Simulation summary

NaScHgCd (110) surface in P4mm, 4.9 Å thick film by DFT (PBEsol) => electronic density of states near the Fermi level (within about 0.2 eV) 0.979 states/eV per atom
PtNiGe2 in Pmc21, (010) surface, 18.2 Å film by DFT (PBEsol) (remark: doubtful: it includes the strain energy of another functional's geometry) => surface formation energy 1.98 J m-2
RuAl$_2$ (110) surface in I4/mmm, 17.8 Å thick film by DFT (PBE) => mean nearest-neighbour distance 2.577 Å, film thickness (nucleus to nucleus) 15.72 Å, minimum atomic pair distance r$_{min}$ 2.521 Å
Sn$_3$Si$_4$Ge$_7$ in R3m by PET-OMat-S (machine-learned potential) => enthalpy of formation 0.09 eV per atom
SrHfBi$_6$ in P4/mmm by PET-OMat-S (machine-learned potential) => enthalpy of formation -0.11 eV per atom
HfSnSe4, sheet by DFT (PBE) => vacuum work function 5.81 eV
orthorhombic ordered RuCl0.5Br2.5 in Amm2 by PBE+D3(BJ) => electronic density of states near the Fermi level (within about 0.4 eV) 0.601 states/eV per atom
Mg$_3$CdZn$_2$O$_6$ in P3m1 by DFT (PBEsol) => hole eff. mass (directional harmonic avg.) 1.194 mₑ, isotropic shear modulus μ (Hill approximation) 79.49 GPa, E$_{Hill}$ 205.2 GPa, polycrystalline Poisson's ratio ν (Hill average) 0.290, isotropic aggregate V$_P$ 6.886 km s⁻¹, speed of sound (shear waves, polycrystal) 3.742 km s⁻¹
ordered Hf$_{0.75}$Zr$_{0.25}$O$_2$ in Pmm2, neutral Hf monovacancy (V$_{\mathrm{Hf}}$) (site 1 of 2), 24 atoms per supercell by DFT (PBE) (remark: doubtful) => mean outward relaxation of the nearest neighbours around the defect 0.165 Å, greatest distance moved by any host atom 0.281 Å
ordered As$_2$S$_{1.5}$Se$_{1.5}$, neutral Se monovacancy (V$_{\mathrm{Se}}$) (site 3 of 3) in a sheet, 30-site supercell, all Δμ = 0 relative to the elemental phases by r2SCAN+rVV10 (remark: doubtful: it includes the strain energy of another functional's geometry) => defect formation enthalpy ΔH$_f$ 1.00 eV
CdHgZnTe3 in Cm by Stillinger-Weber (force field) => frequency of the lowest Γ-point optical mode (negative values denote imaginary frequencies) 53.60 1/cm
Co3NiSi2 in P21/m, (010) surface, 5.5 Å film by revPBE (remark: doubtful: it includes the strain energy of another functional's geometry) => surface formation energy 2.09 J m-2
CoNi$_3$Si$_8$ in Pm$\bar{3}$m, Ru replacing Ni (Ru$_{\mathrm{Ni}}$), substitution level 1/12 by DFT (PBEsol) (remark: doubtful) => electronic density of states near the Fermi level (within about 0.4 eV) 0.172 states/eV per atom
GaAlNP (11$\bar{2}$0) surface in P3m1, 8.9 Å thick film by DFT (PBE) => surface formation energy 0.34 J m-2
LaNiBN (001) surface in P4/nmm, 14.9 Å thick film by RPBE => vacuum work function 2.08 eV
Si7C in C2/m, neutral Si vacancy (site 1 of 7), 32-atom cell, Si-rich by DFT (PBE) (remark: doubtful: it includes the strain energy of another functional's geometry) => defect formation enthalpy ΔH$_f$ 1.72 eV